First-principles data

| compound | symmetry | case | functional | remark | surface energy γ [J/m2] |
|---|---|---|---|---|---|
| BaSc2S3 (11-20) | P-3m1 | 7.6 Å film | SevenNet-0 (machine-learned potential) | - | 0.48 |
| HfZr2N (11-20) | R-3m | 6.4 Å film | DFT-LDA | doubtful: it includes the strain energy of another functional's geometry | 2.35 |
| Ru2CoNiAl4 (100) | I4/mmm | 8.3 Å film | HSE06 hybrid DFT | doubtful: it includes the strain energy of another functional's geometry | 2.33 |
| Pd2AuBi4 (10-11) | R-3m | 3.9 Å film | DFT (PBEsol) | - | 0.42 |
| W3GeSi5 (110) | I4mm | 6.8 Å film | r2SCAN+SOC | doubtful: it includes the strain energy of another functional's geometry | 2.26 |
| ThRuSi3 | I4mm | (100) surface, 6.3 Å film | PET-OMat-S (machine-learned potential) | - | 1.44 |
| Ba2Au2Sn (010) | Immm | 6.4 Å film | PET-OMat-S (machine-learned potential) | - | 0.31 |
| spodumene (LiAlSi2O6) | - | (001) face, 4.9 Å film | r2SCAN meta-GGA | - | 1.63 |